## solid Ga2(C5H12N3)2(NMe2)4 (C5H12N3 has SMILES CN(C)C(=[N-])N(C)C), molecular crystal, space group P-1, 2 formula units per primitive cell, hypothetical packing copied from the Al analogue, an ordered model of a disordered crystal
rev-vdW-DF2 results
Ga-N bond length (avg.): 1.936 Å
min. intermol. H-H dist.: 2.14 Å
minimum intermolecular N–H distance: 2.65 Å
minimum intermolecular C–H distance: 2.84 Å